DFT results

HSE06 run on orthorhombic ordered In₀.₂Ga₀.₈P₀.₄As₀.₆ [Imm2, #44], -1% uniaxial strain along [010] finished: cell volume per atom = 22.6 Å³ per atom
DD-r2SCANH run on pyrochlore Bi2Sn2O7 [Fd-3m] finished: computed bandgap = 4.29 eV; vs lab value: Bi2Sn2O7 (phase not stated): optical gap 2.75 eV (Tauc plot, hydrothermal powder, UV-vis diffuse reflectance)
PBEsol run on orthorhombic ordered Mg₀.₂Zn₀.₈O [Immm, #71], +2% biaxial strain in the (001) plane, other dimensions held finished: m_e* = 0.19 m_e
PBEsol run on monoclinic CaSi₂O₅ [C2/c, #15], on the lattice of CaGe2O5 finished: m_e* = 0.39 m_e
HSE06+D3 run on C14H12N2Se4 [P-1], at 2 GPa finished: lattice parameter along the a axis = 4.318 angstrom, cell length b = 8.889 angstrom, unit-cell parameter c = 9.301 angstrom, density = 2.515 g/cm3, avg. NN distance r_NN = 1.212 angstrom, first-shell ⟨d⟩ at the Se site = 1.827 angstrom
LDA run on tetragonal SnSeS [P4/mbm, #127] finished: near-Fermi-level density of states (DOS, window half-width ≈ 0.4 eV) = 0.139 states/eV per atom
PBEsol run on tetragonal Ir₅CoAl₄ [P4/mmm, #123], -1% biaxial strain in the (001) plane finished: cell volume per atom = 13.1 Å³ per atom
PBEsol run on trigonal SrZn₅P₄ [P3̄m1, #164] finished: enthalpy of formation = -0.37 eV per atom